First-principles data

## TiZr3S4Se4 (P3m1)
HSE06+D3(BJ) results
calculated band-gap energy: 0.9 eV

## CoAuAgIn (F-43m)
MACE-MPA-0 (machine-learned potential) results
remark: not the ground state
C$_{11}$: 103.9 GPa
C$_{12}$: 111.3 GPa
C$_{44}$: 47.02 GPa

## In$_{2}$AuAgTe$_{8}$ (P-1)
GGA-PBEsol results
formation enthalpy: -0.1 eV atom⁻¹

## ZnHgCsSe$_{2}$ (Cmme)
AM05 results
DOS near E$_{F}$ (about ±0.2 eV): 0.651 states/eV per atom

## rock-salt YN (Fm-3m), +1.6% biaxial strain in the (110) plane, other dimensions held
MACE-MPA-0+D3(BJ) (machine-learned potential) results
softest optical mode frequency at q = 0 (negative if unstable): 171.5 1/cm

## FeBi$_{2}$ScO$_{6}$ (R-3)
GGA-PBEsol results
remark: doubtful: the cells may be in different spin or electronic states, so their differences needn't come from the stated change
maximum atom-resolved spin moment: 3.965 Bohr magnetons

## Pd8Al (I4/mmm), at 1.5 GPa
GGA-PBEsol results
DOS near E$_{F}$ (about ±0.2 eV): 1.062 states/eV per atom

## ordered Sc$_{0.25}$In$_{0.25}$Al$_{0.5}$N (Cmmm), at 1.5 GPa
DD-r2SCANH results
calculated band-gap energy: 3.6 eV

## AlAgSiSe$_{4}$ (I-4)
SevenNet-0 (machine-learned potential) results
softest optical mode frequency at q = 0 (negative if unstable): 47.46 1/cm

## NiPt$_{4}$RuSi$_{4}$ (Amm2), -0.5% uniaxial strain along [100]
r2SCAN meta-GGA results
unit cell dimension a: 7.309 Å
b-axis length: 3.197 Å
lattice constant c: 12.20 Å
mass density: 12.26 g cm⁻³
average nearest-neighbor distance ⟨d$_{NN}$⟩: 2.437 Å
d$_{min}$(Ru–first shell): 2.398 Å

## CoIr$_{2}$W (Ama2)
r2SCAN meta-GGA results
DOS near E$_{F}$ (about ±0.2 eV): 0.459 states/eV per atom
spin polarization near the Fermi level: 0.62 %
G$_{VRH}$: 171.7 GPa
VRH-averaged elastic modulus E: 438.0 GPa
maximum atom-resolved spin moment: 1.423 Bohr magnetons
structural energy difference relative to the Amm2 form: 10.60 meV atom⁻¹

## FeCsO$_{2}$ (Fd-3m)
r2SCAN meta-GGA results
remark: not the ground state
magnetic moment per atom: 1.2 Bohr magnetons per atom